Calculated properties

Calculations on Ca₃AuIn₂ (P4/mmm, no. 123) with PET-OMat-S (machine-learned potential) (remark: doubtful: it relaxed to a cell whose proportions differ from the given one's by over 8%) yield a highest zone-centre vibration of the computed cell of 192.5 cm⁻¹.
With SCAN+rVV10, we obtain for KCdCl₂Br (P4/mmm, no. 123) a formation energy of -1.63 eV per atom.